| crystal | symmetry | case | theory | calculated band gap [eV] | expt. |
|---|---|---|---|---|---|
| CaMgTe2Se8 | #82 | same cell size and shape as CaMgW2Se8 | DFT-PBEsol | 0.00 | - |
| PtO2 | - | two-dimensional structure, ε_biax = +0.8% in plane | HSE06@PBE | 3.18 | - |
| TaNbAsP | #44 | under 7.5 GPa | LAK | 0.00 | - |
| Li2O | Fm-3m | - | DFT-PBE | 4.99 | band gap = 8.0 eV (single crystal) |
| CdCl2 | - | two-dimensional structure, in-plane uniaxial ε = +3%, ⊥ shortest lattice translation | DFT (LDA) | 3.78 | - |
| Ba2PdO3 | #71 | (001) in-plane biaxial strain of -1.5% | DFT (LDA) | 0.00 | - |
| SnPbSTe | #31 | (010) in-plane biaxial strain of -2% | DFT-PBE | 0.00 | - |
| GeBiSbS4 | - | two-dimensional structure | HSE06@PBE | 1.54 | - |
| cubic PbTiO3 | - | same cell size and shape as BaTiO3 | WC | 1.64 | - |
| Zn4TeSSe2 | #156 | (0001) in-plane biaxial strain of +2% | DFT (LDA) | 0.40 | - |
| Hg3ZnTe4 | #115 | +2.4% biaxial strain in (001), no Poisson relaxation | DFT (LDA) | 0.00 | - |
| In2GaAlP2As2 | #6 | - | HSE06@PBE | 1.13 | - |